{"compound": "In4P2AsSb", "space_group": "I-42m", "method": "GFN1-xTB (tight binding)", "elastic constant C11 [GPa]": 74.73, "elastic constant C12 [GPa]": 52.61, "elastic constant C13 [GPa]": 51.53, "elastic constant C33 [GPa]": 72.75, "elastic constant C44 [GPa]": 0.01}
{"compound": "tetragonal NbWGe2Si2", "space_group": "P4mm, no. 99", "method": "WC", "density of states within about 0.2 eV of the Fermi level [states/eV per atom]": 0.262}
{"compound": "orthorhombic Zr3Zn", "space_group": "Pmmm, no. 47", "method": "LDA", "density of states within about 0.2 eV of the Fermi level [states/eV per atom]": 0.940}
{"compound": "tetragonal Sr2HFCl2", "space_group": "P-4m2, no. 115", "method": "HSE06", "calculated smallest direct gap [eV]": 5.601}